Simulation summary

crystal, system, functional, remark, result
gas-phase reaction ZnMe(Me-amd) → Zn(Me-amd) + Me, "Me-amd: N,N'-dimethylacetamidinato", r2SCAN-D4//PBE0-D3(BJ), the same calculation in ωB97M-V missed its lab check, bond dissociation enthalpy at 298 K 286.2 kJ/mol
gas-phase reaction BMe2(NH2) → BMe(NH2) + Me, -, r2SCAN-D4//PBE0-D3(BJ), not checked against measurements, bond dissociation enthalpy at 298 K 400.4 kJ/mol
the gas-phase reaction GaMe2(SiH3) → GaMe2 + SiH3, -, ωB97M-V//PBE0-D3(BJ), not checked against measurements, bond dissociation enthalpy at 298 K 288.9 kJ/mol; Gibbs energy of reaction at 298 K and 1 bar 246 kJ/mol; Gibbs energy of reaction at 500 K and 1 bar 216 kJ/mol; Gibbs energy of reaction at 700 K and 1 bar 186 kJ/mol
the gas-phase reaction GaMe2(OMe) → GaMe2 + OMe, -, ωB97M-V//PBE0-D3(BJ), not checked against measurements, bond dissociation enthalpy at 298 K 391.4 kJ/mol; Gibbs energy of reaction at 298 K and 1 bar 342 kJ/mol; Gibbs energy of reaction at 500 K and 1 bar 308 kJ/mol; Gibbs energy of reaction at 700 K and 1 bar 274 kJ/mol
the gas-phase reaction CoCl2(NH3) → CoCl2 + NH3, -, CCSD(T)//PBE0-D3(BJ), -, bond dissociation enthalpy at 298 K 106.2 kJ/mol
gas-phase reaction ZnMe(NSi2H6) → ZnMe + NSi2H6, NSi2H6: disilylamido, PBE0-D3(BJ), not checked against measurements, bond dissociation enthalpy at 298 K 381.5 kJ/mol; reaction entropy at 298 K and 1 bar 165 J/(mol K)
gas-phase reaction TeI2 → TeI + I, -, ωB97M(2)//PBE0-D3(BJ), spin-orbit coupling is treated only roughly, bond dissociation enthalpy at 298 K 149.2 kJ/mol
gas-phase reaction Pd(hfac)2 → Pd(hfac) + hfac, hfac: hexafluoroacetylacetonato, ωB97M(2)//PBE0-D3(BJ), not checked against measurements; the functionals disagree widely, bond dissociation enthalpy at 298 K 360.3 kJ/mol
gas-phase reaction SiMe3(CH2Ph) → SiMe3 + CH2Ph, -, ωB97M-V//PBE0-D3(BJ), -, bond dissociation enthalpy at 298 K 344.4 kJ/mol; Gibbs energy of reaction at 298 K and 1 bar 290 kJ/mol; Gibbs energy of reaction at 500 K and 1 bar 250 kJ/mol; Gibbs energy of reaction at 700 K and 1 bar 210 kJ/mol
the gas-phase reaction Zn(SiH3)2 → Zn(SiH3) + SiH3, -, PBE0-D3(BJ), -, bond dissociation enthalpy at 298 K 266.6 kJ/mol; reaction entropy at 298 K and 1 bar 160 J/(mol K)
the gas-phase reaction ReCp(CO)2(PH3) → ReCp(CO)2 + PH3, -, ωB97M-V//PBE0-D3(BJ), not checked against measurements, bond dissociation enthalpy at 298 K 229.0 kJ/mol; Gibbs energy of reaction at 298 K and 1 bar 183 kJ/mol; Gibbs energy of reaction at 500 K and 1 bar 151 kJ/mol; Gibbs energy of reaction at 700 K and 1 bar 119 kJ/mol
gas-phase reaction Mo(PF3)4 → Mo(PF3)3 + PF3, -, ωB97M(2)//PBE0-D3(BJ), this method missed its lab check, bond dissociation enthalpy at 298 K 147.5 kJ/mol
gas-phase reaction BMe2(NCO) → BMe2 + NCO, -, r2SCAN-D4//PBE0-D3(BJ), not checked against measurements, bond dissociation enthalpy at 298 K 546.7 kJ/mol
the gas-phase reaction InMe3(NH2Me) → InMe3 + MeNH2, -, CCSD(T)//PBE0-D3(BJ), -, bond dissociation enthalpy at 298 K 73.7 kJ/mol
the gas-phase reaction InEt → In + Et, -, ωB97M(2)//PBE0-D3(BJ), not checked against measurements; spin-orbit coupling is treated only roughly, bond dissociation enthalpy at 298 K 192.0 kJ/mol
gas-phase reaction WCl4(OH)2 → WCl3(OH)2 + Cl, -, r2SCAN-D4//PBE0-D3(BJ), -, bond dissociation enthalpy at 298 K 256.7 kJ/mol
the gas-phase reaction Si(NHEt)(OMe)3 → Si(OMe)3 + NHEt, -, ωB97M(2)//PBE0-D3(BJ), not checked against measurements, bond dissociation enthalpy at 298 K 459.7 kJ/mol
gas-phase reaction TeMe(SiMe3) → TeMe + SiMe3, -, CCSD(T)//PBE0-D3(BJ), spin-orbit coupling is treated only roughly, bond dissociation enthalpy at 298 K 278.5 kJ/mol
gas-phase reaction Ti(OMe)4(OMe2) → Ti(OMe)4 + Me2O, -, ωB97M(2)//PBE0-D3(BJ), not checked against measurements, bond dissociation enthalpy at 298 K 40.3 kJ/mol
gas-phase reaction Ge(OMe)2 → Ge(OMe) + OMe, -, ωB97M-V//PBE0-D3(BJ), not checked against measurements, bond dissociation enthalpy at 298 K 379.6 kJ/mol; Gibbs energy of reaction at 298 K and 1 bar 331 kJ/mol; Gibbs energy of reaction at 500 K and 1 bar 297 kJ/mol; Gibbs energy of reaction at 700 K and 1 bar 263 kJ/mol
gas-phase reaction Zn(iPr)2 → Zn(iPr) + iPr, -, ωB97M-V//PBE0-D3(BJ), this method missed its lab check, bond dissociation enthalpy at 298 K 248.1 kJ/mol; Gibbs energy of reaction at 298 K and 1 bar 192 kJ/mol; Gibbs energy of reaction at 500 K and 1 bar 152 kJ/mol; Gibbs energy of reaction at 700 K and 1 bar 112 kJ/mol
gas-phase reaction SnH3I → SnH3 + I, -, ωB97M(2)//PBE0-D3(BJ), -, bond dissociation enthalpy at 298 K 273.3 kJ/mol
gas-phase reaction In(Me-amd) → In + Me-amd, "Me-amd: N,N'-dimethylacetamidinato", PBE0-D3(BJ), not checked against measurements; spin-orbit coupling is treated only roughly, bond dissociation enthalpy at 298 K 302.4 kJ/mol; reaction entropy at 298 K and 1 bar 122 J/(mol K)
the gas-phase reaction SiF4(thf) → SiF4 + THF, thf: tetrahydrofuran, ωB97M(2)//PBE0-D3(BJ), not checked against measurements, bond dissociation enthalpy at 298 K 21.9 kJ/mol
the gas-phase reaction HfF4(CO) → HfF4 + CO, -, r2SCAN-D4//PBE0-D3(BJ), not checked against measurements, bond dissociation enthalpy at 298 K 29.3 kJ/mol
gas-phase reaction CrCl2 → CrCl + Cl, -, PBE0-D3(BJ), -, bond dissociation enthalpy at 298 K 364.6 kJ/mol; reaction entropy at 298 K and 1 bar 110 J/(mol K)
gas-phase reaction BiMe2(OH) → BiMe2 + OH, -, CCSD(T)//PBE0-D3(BJ), not checked against measurements, bond dissociation enthalpy at 298 K 304.8 kJ/mol
gas-phase reaction SnCl2(thf) → SnCl2 + THF, thf: tetrahydrofuran, r2SCAN-D4//PBE0-D3(BJ), not checked against measurements, bond dissociation enthalpy at 298 K 83.5 kJ/mol
gas-phase reaction ZrCl3(NEtMe) → ZrCl3 + NEtMe, -, r2SCAN-D4//PBE0-D3(BJ), not checked against measurements, bond dissociation enthalpy at 298 K 359.7 kJ/mol
gas-phase reaction MoCpEt(CO)3 → MoCp(CO)3 + Et, -, r2SCAN-D4//PBE0-D3(BJ), -, bond dissociation enthalpy at 298 K 157.9 kJ/mol
the gas-phase reaction TeHI → TeH + I, -, ωB97M(2)//PBE0-D3(BJ), spin-orbit coupling is treated only roughly, bond dissociation enthalpy at 298 K 157.0 kJ/mol
the gas-phase reaction BiMe2(SMe) → BiMe2 + SMe, -, r2SCAN-D4//PBE0-D3(BJ), not checked against measurements, bond dissociation enthalpy at 298 K 216.7 kJ/mol